First-principles data

Within r2SCAN meta-GGA, F trapped at a vacancy of Al in Al3Sc (Pm-3m) (remark: not checked against measurements) is found to have a log10 of the vacancies per host atom needed to trap half of the F (100 °C) of -17.0, a log10 of the vacancies per host atom needed to trap half of the F (400 °C) of -9.6 and a log10 of the vacancies per host atom needed to trap half of the F (800 °C) of -6.2. Within r2SCAN meta-GGA, F at a vacancy trap site in aluminium (Al) (Fm$\bar{3}$m, cubic) (remark: not checked against measurements) is found to have a log10 of the vacancies per host atom needed to trap half of the F (100 °C) of -15.0, a log10 of the vacancies per host atom needed to trap half of the F (400 °C) of -8.5 and a log10 of the vacancies per host atom needed to trap half of the F (800 °C) of -5.5. Within RPBE on rescaled r²SCAN geometries, the V_Si–F complex in ruthenium monosilicide (RuSi) (Pm$\bar{3}$m, cubic) (remark: not checked against measurements) is found to have a log10 of the vacancies per host atom needed to trap half of the F (100 °C) of -38.0, a log10 of the vacancies per host atom needed to trap half of the F (400 °C) of -21.2 and a log10 of the vacancies per host atom needed to trap half of the F (800 °C) of -13.5. Within RPBE on rescaled r²SCAN geometries, the V_N–F complex in tungsten mononitride (WN) (Pm$\bar{3}$m, cubic) (remark: not checked against measurements; the lowest interstitial has a host atom off its site, which may take a high barrier to reach; in the undisturbed crystal it would dissolve less, bind to vacancies much more strongly and perhaps move faster) is found to have a log10 of the vacancies per host atom needed to trap half of the F (100 °C) of -44.5, a log10 of the vacancies per host atom needed to trap half of the F (400 °C) of -24.5 and a log10 of the vacancies per host atom needed to trap half of the F (800 °C) of -15.3.